Simulation summary

compound, symmetry, system, theory, remark, result
cubic perovskite PbHfO3, -, -, PBEsol, doubtful, harmonic mean of the directional hole effective masses 0.465 m0
SrO2, C2/c, -, vdW-DF-cx, doubtful: the differences between the cells may be largely numerical noise or rounding, harmonic mean of the directional hole effective masses 1.742 m0
Mg2Cd4Se2S3Te, Cm, +5.4% shear strain between [100] and [010], PBEsol, -, harmonic mean of the directional hole effective masses 0.360 m0; energy relative to the unstrained structure 4.426 meV/atom; τ 0.982 GPa
monoclinic C4H9NO4Se, Pc, under 3 GPa pressure, r²SCAN+D3(BJ), -, harmonic mean of the directional hole effective masses 1.514 m0
hexagonal ScLiO2, P6_3/mmc, -, AM05, -, harmonic mean of the directional hole effective masses 1.129 m0
MnGe3SSe3, Cm, -, LMBJ, not the ground state, harmonic mean of the directional hole effective masses 0.142 m0; maximum spin magnetic moment on a single atom 4.187 Bohr magnetons
monoclinic GaY3N4, C2/m, -, TASK, -, harmonic mean of the directional hole effective masses 0.556 m0
trigonal MgHgZnS3, P3m1, -, r2SCAN, -, harmonic mean of the directional hole effective masses 0.422 m0
hexagonal SrO, P6_3/mmc, -2% biaxial strain parallel to (11-20), r2SCAN, -, harmonic mean of the directional hole effective masses 0.838 m0; median of the energy distribution of optical transitions 9.175 eV; energy relative to the unstrained structure 8.864 meV/atom; mean in-plane stress σ∥ (positive = tensile) -4.036 GPa
tetragonal KRb3Li4Te4, I4mm, -1.5% biaxial strain parallel to (001), GLLB-SC, doubtful, harmonic mean of the directional hole effective masses 0.901 m0
orthorhombic K2LiBi, Cmcm, -, WC, -, harmonic mean of the directional hole effective masses 1.445 m0
trigonal Sb4TeSe3Cl4, P3m1, constrained to the Sb4TeSe3Br4 lattice, r²SCAN+D3(BJ), -, harmonic mean of the directional hole effective masses 1.113 m0
hexagonal PbSi4O9, P-6c2, -, LAK, -, harmonic mean of the directional hole effective masses 2.818 m0
triclinic C6H22Br4N2Sn, P-1, under 1 GPa pressure, LDA, -, harmonic mean of the directional hole effective masses 2.329 m0
monoclinic H8NC3Cl, P2_1/c, +1.2% uniaxial deformation along [010], r²SCAN+D3(BJ)-ATM, -, "harmonic mean of the directional hole effective masses 2.956 m0; energy relative to the unstrained structure 0.061 meV/atom; uniaxial stress (+ tensile, − compressive) 0.195 GPa"
rhombohedral Cd6S5Se, R3m, under 0.5 GPa pressure, PBEsol, -, harmonic mean of the directional hole effective masses 0.322 m0